Calculated properties

* Mg2ScCrO6 [C2/m, no. 12]: DFT-r2SCAN formation energy from the elements -2.67 eV per atom
* V2ReS3Se3 [Cm, no. 8]: rVV10 formation energy from the elements -0.73 eV per atom
* ScGaN2 [P-3m1, no. 164]: DFT (LDA) (remark: doubtful: it includes the strain energy of another functional's geometry) formation energy from the elements -1.31 eV per atom
* Sc4In3N7 [I4mm, no. 107]: vdW-DF-C09 (remark: doubtful: it includes the strain energy of another functional's geometry) formation energy from the elements -1.42 eV per atom
* Zn7S5SeTe [R3m, no. 160]: DFT-r2SCAN formation energy from the elements -0.86 eV per atom
* Sr2TiSnO6 [Fm-3m, no. 225]: DFT-r2SCAN formation energy from the elements -2.99 eV per atom
* Sc3Zr2Co2 [C2/m, no. 12]: MACE-MPA-0 (machine-learned potential) formation energy from the elements -0.24 eV per atom
* D03 Fe3Ga: WC formation energy from the elements -0.11 eV per atom
* AuZrP2 [P4/nmm, no. 129]: MS-B86bl formation energy from the elements -0.58 eV per atom
* In2Pt [I4/mcm, no. 140]: DFT-PBEsol formation energy from the elements -0.42 eV per atom
* Y2GdScS6 [C2/m, no. 12]: DFT-r2SCAN (remark: doubtful: it includes the strain energy of another functional's geometry) formation energy from the elements -2.33 eV per atom
* Ti3WO8 [Immm, no. 71]: DFT-PBEsol (remark: doubtful) formation energy from the elements -2.81 eV per atom
* Sr2SiS4 [P21/m, no. 11]: PET-OMat-S (machine-learned potential) formation energy from the elements -1.58 eV per atom
* Cu2CdGeTe4 [I-42m]: SCAN (remark: doubtful: it includes the strain energy of another functional's geometry) formation energy from the elements -0.19 eV per atom
* Al3Sb2Se [Immm]: PET-OMAD-S (machine-learned potential) formation energy from the elements -0.17 eV per atom
* AlGa3S4Br4 [Cm]: rVV10 formation energy from the elements -1.02 eV per atom
* V2Ta3Nb2C7 [R3m, no. 160]: DFT-PBEsol formation energy from the elements -0.59 eV per atom
* MgAgAlSe3 [Cm, no. 8], ordering with Cm symmetry, 57% of pairs unlike: r2SCAN+rVV10 (remark: doubtful: it includes the strain energy of another functional's geometry) formation energy from the elements -0.87 eV per atom
* Hf2MnSe3S3 [Cm, no. 8]: rVV10 formation energy from the elements -1.15 eV per atom
* CsBe4P3 [P4/mmm, no. 123]: mBEEF formation energy from the elements -0.46 eV per atom
* Sc4SnSbTe2 [P2/m, no. 10]: r2SCAN-L (remark: doubtful: it includes the strain energy of another functional's geometry) formation energy from the elements -1.07 eV per atom
* Ir5CoNi2 [I4/mmm, no. 139]: PET-OMat-S (machine-learned potential) formation energy from the elements 0.07 eV per atom
* CdPb4S3Se2 [I4/mmm, no. 139]: LAK formation energy from the elements -0.74 eV per atom
* Ca3SiN3 [R-3, no. 148]: SCAN (remark: doubtful: it includes the strain energy of another functional's geometry) formation energy from the elements -1.30 eV per atom